DFT results

HSEsol gives Pb2CdMn2Se3Br4 (space group C2/m) a net magnetic moment μ of 0.00 μB/atom. HSE predicts that WBaNF₅ (space group Cm) has a net magnetic moment μ of 0.00 μB/atom. r²SCAN+rVV10 predicts that hcp Xe (space group P63/mmc) has a net magnetic moment μ of 0.00 μB/atom. HSE gives K4ZnSeS2 (space group P21/c) a net magnetic moment μ of 0.00 μB/atom. r²SCAN predicts that Ge₂As₂S₇ (space group Pba2) has a net magnetic moment μ of 0.00 μB/atom. r²SCAN+rVV10 gives WB2S4 (space group P63/mmc) a net magnetic moment μ of 0.00 μB/atom. r²SCAN+rVV10 predicts that Sn₂Ir₄CaSb₉As (space group P1) has a net magnetic moment μ of 0.00 μB/atom. r²SCAN predicts that Bi₂Sr₄O (space group I4/mmm) has a net magnetic moment μ of 0.00 μB/atom. r²SCAN predicts that Fe5IrB2 (space group Amm2) has a net magnetic moment μ of 1.77 μB/atom. r²SCAN+rVV10 predicts that Ge₂Te₃ (space group R-3) has a net magnetic moment μ of 0.00 μB/atom. r²SCAN gives Ga₂NbLi (space group P4/mmm) a net magnetic moment μ of 0.00 μB/atom. r²SCAN gives VHf₃B₈ (space group P6/mmm) a net magnetic moment μ of 0.00 μB/atom.